Computed values

crystal; case; method; remark; ΔEB(O 1s, initial state) with respect to the pristine-film O average [eV]; O 1s binding energy shift in the initial-state approximation, relative to the same atom without the defect [eV]
low-density amorphous structure of InGaZnO4 at 5.53 grams per cubic centimetre; "O atom (bonded to 2 In and 2 Zn; 3.44 Å from the defect) at an O vacancy (charge +2; the missing O was bonded to 3 In and 1 Zn; nearest metals In at 2.2 Å, In at 2.4 Å, In at 2.8 Å, In at 3.3 Å and Zn at 3.5 Å)"; r2SCAN meta-GGA; "not checked against measurements; a learned potential made the glass; includes a lasting rearrangement of the glass; without the cell's charged background, about 0.2 eV higher per unit of positive charge; with the core hole its sign may differ"; 0.60; 0.23